Task: estimate the DFT (LDA) result for TiVSi2 (space group Cmmm, No. 65).
Answer: Fermi-surface average of vF 3.249 10⁵ m/s